DFT results

cubic Zn6SnO8 (#225) was studied in optPBE-vdW, where its hole effective mass (harmonic mean over directions) equals 0.883 m₀, its VRH shear modulus G equals 51.78 GPa, its aggregate Young's modulus Y (VRH) equals 137.6 GPa, its elastic modulus C11 equals 178.2 GPa and its elastic modulus C12 equals 111.9 GPa.
orthorhombic ordered Mg0.75Hg0.25S (#65) was studied in LDA (remark: doubtful: the gap is so narrow that the bands may be inverted), where its hole effective mass (harmonic mean over directions) equals 0.465 m₀.
Within PBEsol+D3, CsLiTeBr6 (P312) (remark: doubtful) is found to have a hole effective mass (harmonic mean over directions) of 4.677 m₀.
Al5N2P3 (R3m) was studied in r²SCAN (remark: doubtful: the gap is so narrow that the bands may be inverted), where its hole effective mass (harmonic mean over directions) equals 0.405 m₀.
rhombohedral Sc3Y2Al2N7 (#166) was studied in r²SCAN, where its hole effective mass (harmonic mean over directions) equals 0.446 m₀.
Within SCAN+rVV10, YRhTe (F-43m) is found to have a hole effective mass (harmonic mean over directions) of 0.130 m₀.
Within r²SCAN, tetragonal Al4PAs2Sb (#115) (remark: doubtful) is found to have a hole effective mass (harmonic mean over directions) of 0.286 m₀.
Within HSE06, SrMg5N2Sb2 (I4/mmm) is found to have a hole effective mass (harmonic mean over directions) of 0.163 m₀.
Within vdW-DF-cx, Al3BN2P2 (P-4m2) (remark: doubtful) is found to have a hole effective mass (harmonic mean over directions) of 0.438 m₀.
tetragonal ZrPbO4 (#119) was studied in r²SCAN (remark: doubtful), where its hole effective mass (harmonic mean over directions) equals 1.392 m₀.
Within HISS, orthorhombic Sr6SiGeO2 (#44) is found to have a hole effective mass (harmonic mean over directions) of 0.144 m₀, a max. Γ phonon freq. (computed cell) of 361.6 1/cm and an excess enthalpy over a mechanical mixture of Imma Sr3SiO and Imma Sr3GeO of 0.060 meV/atom.
rhombohedral Cu2TeCl6 (#148) was studied in LDA (remark: doubtful), where its hole effective mass (harmonic mean over directions) equals 2.251 m₀.
triclinic In2GaAlSbAs3 (#1) was studied in r²SCAN, where its hole effective mass (harmonic mean over directions) equals 0.104 m₀, its max. Γ phonon freq. (computed cell) equals 342.7 1/cm and its excess enthalpy over a mechanical mixture of I-4 In2GaAlAs4 and I-4 In2GaAlSb4 equals 16.73 meV/atom.
Within WC, orthorhombic Cd2Zn2S3Se (#25) is found to have a hole effective mass (harmonic mean over directions) of 0.277 m₀.
Within r²SCAN+D3(BJ)-ATM, CsRb4I5 (Immm) is found to have a hole effective mass (harmonic mean over directions) of 1.210 m₀.
Within LDA, tetragonal Na2CuPS4 (#82) (remark: doubtful) is found to have a hole effective mass (harmonic mean over directions) of 1.589 m₀.